First-principles data

Calculations on PF3-precovered (1.8 nm⁻²), Si-terminated CoSi2(111) with adsorbed SiH2Cl (in-plane cell area 1.12 nm²) with rev-vdW-DF2 yield a shortest Si-Co distance (adsorbate Si, surface Co) of 2.34 angstrom, a nearest-neighbour distance from adsorbate Si to surface Si of 2.83 angstrom, a Si–H bond distance in the adsorbate of 1.50 angstrom and a Si–Cl bond distance in the adsorbate of 2.12 angstrom.